Calculated properties

Within DD-PBE0 on HSE06 geometries, O-site C in rutile O2Sn in P4_2/mnm (charge -1, spin 1/2, about C2v symmetry, nucleus: O with 3 Sn at 2.07 Å, 3.42 Å from the atom with the most spin, mean of 2 alike) is found to have an isotropic ¹⁷O hyperfine coupling a of -1.91 MHz, an axial ¹⁷O hyperfine coupling b (A∥ = a + 2b) of -1.22 MHz, a quadrupole coupling eQVzz/h of ¹⁷O of 6.55 MHz and a net spin on the atom (in its Voronoi cell) of 0.009 electrons.
Within HSE, Zr-site Cu in monoclinic O2Zr in P2_1/c (charge +2, spin 3/2, about C1 symmetry, nucleus: O with 3 Zr at 2.09 to 2.16 Å, 3.93 Å from the atom with the most spin) (remark: a lower, rearranged state exists; the ground state is unsure) is found to have an isotropic ¹⁷O hyperfine coupling a of -2.71 MHz, an axial ¹⁷O hyperfine coupling b (A∥ = a + 2b) of -3.43 MHz, a net spin on the atom (in its Voronoi cell) of 0.060 electrons, a net s spin on the atom (in its PAW sphere) of 0.002 electrons and a net p spin on the atom (in its PAW sphere) of 0.054 electrons.
Within PBEsol on HSE06 geometries, Li in an interstitial position in α-quartz O2Si in P3_221 (charge 0, spin 1/2, about C1 symmetry, nucleus: O with 2 Si at 1.60 to 1.76 Å and 1 Li at 1.82 Å, 1.76 Å from the atom with the most spin) (remark: this charge is never the stable one; its structure isn't quite that of the measured centre) is found to have an isotropic ¹⁷O hyperfine coupling a of -171 MHz, an axial ¹⁷O hyperfine coupling b (A∥ = a + 2b) of -12.7 MHz, a quadrupole coupling eQVzz/h of ¹⁷O of -4.32 MHz and a net spin on the atom (in its Voronoi cell) of 0.117 electrons.
Al-site Sb in corundum (Al2O3) (charge +1, spin 1/2, about C3 symmetry, nucleus: O with 3 Al at 1.85 to 1.97 Å and 1 Sb at 2.04 Å, 2.04 Å from the atom with the most spin, mean of 3 alike) was studied in DD-PBE0 on HSE06 geometries (remark: this charge is never the stable one), where its isotropic ¹⁷O hyperfine coupling a equals -126 MHz, its axial ¹⁷O hyperfine coupling b (A∥ = a + 2b) equals -27.9 MHz, its quadrupole coupling eQVzz/h of ¹⁷O equals 2.72 MHz and its net spin on the atom (in its Voronoi cell) equals 0.159 electrons.